Simulation summary

PBEsol predicts that the (10-10) surface of Ti2CrN3 (P-3m1) (t_film = 10.3 Å) has a surface formation energy of 2.78 J/m².

r2SCAN+D3(BJ) predicts that ZrSn2S4Se2 (Cm) has a unit-cell edge length a of 6.424 angstrom, a unit-cell parameter b of 3.713 angstrom, a cell parameter along the c axis of 18.01 angstrom, a volumetric mass density of 4.753 g/cm^3, a mean NN distance of 2.599 angstrom and an average bond length from Zr to its 6 closest atoms of 2.623 angstrom.

PET-MAD-S 1.6 (machine-learned potential) gives cubic CsHgCl3 (Pm-3m) an aggregate compressional wave velocity VP of 3.214 km/s, a polycrystalline transverse sound velocity of 1.694 km/s and a Debye temperature derived from elastic moduli of 181.0 K.

PBE gives the (100) surface of Sc5InN6 (C2/m) (t_film = 9.5 Å) a calculated minimum direct band gap of 0.841 eV.

MACE-MPA-0 (machine-learned potential) gives the (11-20) surface of PtSeTe (P3m1) (t_film = 5.9 Å) a surface formation energy of 0.66 J/m².

PBE predicts that the (001) surface of TaW2 (Fmmm) (6.7 Å film) has a density of states within about 0.2 eV of the Fermi energy of 0.923 states/eV per atom.

PBEsol predicts that InGaAlN3 (P3m1) has a unit-cell edge length a of 3.259 angstrom and a cell parameter along the c axis of 8.082 angstrom.

LDA predicts that the (10-10) surface of CoNi2Si6 (P-3m1) (t_film = 6.6 Å) (remark: doubtful) has a density of states within about 0.2 eV of the Fermi energy of 0.531 states/eV per atom.